DFT results

Formula; Space group; Case; Theory; Remark; Result; observed
Hf2TiCoV4Ge4; Amm2, no. 38; at 15 GPa; PBEsol+DMFT; -; "largest screened d-shell local moment in the paramagnetic phase 0.347 μB; largest unscreened (instantaneous) d-shell local moment 1.820 μB; quasiparticle mass enhancement 1/Z 1.308"; -
In2N; R-3m, no. 166; -; rVV10; -; E_f 0.29 eV/atom; -
Ta6Cr2FeCo3; Immm; -; DFT (r2SCAN); -; "electronic density of states near the Fermi level (within about 0.4 eV) 0.588 states/eV per atom; near-EF spin polarization 54.15 %; highest spin moment of any atom 1.590 μB"; -
RuRh2Al4; Cmmm; -; rSCAN; doubtful: it includes the strain energy of another functional's geometry; E_f -0.85 eV/atom; -
ScAsS3Se; P1, no. 1; -; SevenNet-l3i5 (machine-learned potential); without LO-TO splitting; highest-frequency Γ mode without LO–TO splitting 398 1/cm; -
MoCu2Al; P63/mmc; -; SevenNet-0 (machine-learned potential); -; E_f 0.09 eV/atom; -
HfHgSe2; R-3m, no. 166; -; vdW-DF3-opt1; -; mean atomic volume 28.8 Å³/atom; -
Nb3Rh; Pm-3n, no. 223; +2% biaxial strain in the (111) plane, other dimensions held; hybrid DFT (HSE06); -; computed bandgap 0.00 eV; unstrained Nb3Rh (A15, Pm-3n): band gap = 0 eV (a metal, no gap)
Pb3ZnSeTe3; Pm, no. 6; -; DFT (r2SCAN); -; mean atomic volume 35.4 Å³/atom; -
MnInAl; P42/mmc, no. 131; -; AM05; not the ground state; mean atomic volume 17.9 Å³/atom; -
FrTl2NbS4; I-42m, no. 121; +1.6% uniaxial strain along [110]; DFT (r2SCAN); -; "strain energy per atom 0.103 meV atom⁻¹; uniaxial stress (+ tensile, − compressive) 0.058 GPa"; -
NaCdP; F-43m; -; PET-MAD-S 1.6 (machine-learned potential); -; E_f -0.43 eV/atom; -
M'-YTaO4; P2/c; +2% biaxial strain in the (100) plane, other dimensions held; DFT (r2SCAN); -; "lowest optical-branch frequency at the BZ center (negative for an imaginary mode) 97.59 1/cm; ⟨ε∞⟩ 4.254; orientationally averaged refractive index in the long-wavelength limit 2.063"; -
half-Heusler ZrIrAs; F-43m, no. 216; -; DFT (LDA); -; mean atomic volume 18.5 Å³/atom; -
NaIrTe2; P-3m1, no. 164; -; DFT (r2SCAN); -; "orientation-averaged phonon thermal conductivity at 300 K 6.787 W/(m K); lattice thermal conductivity perpendicular to the c axis at 300 K 9.518 W/(m K); lattice thermal conductivity parallel to c (300 K) 1.327 W/(m K); directionally averaged lattice thermal conductivity at 300 K without isotope scattering 6.893 W/(m K)"; -
InBiO2; P63/mmc, no. 194; -; hybrid DFT (HSE06); -; E_f -1.16 eV/atom; -